DFT results

In the lab, BAs (cubic, F-43m) shows a bulk modulus of 148 GPa. w-BAs was studied in DFT-r2SCAN, where its bulk modulus equals 141 GPa. Within DFT-r2SCAN, intermetallic Co<sub>2</sub>NbAl in I4/mmm is found to have a bulk modulus of 197 GPa. Within DFT-r2SCAN, intermetallic MgHfIr<sub>2</sub> in Fm-3m is found to have a bulk modulus of 203 GPa. intermetallic CsY<sub>2</sub>Au<sub>6</sub> in P6/mmm was studied in DFT-r2SCAN, where its bulk modulus equals 53 GPa.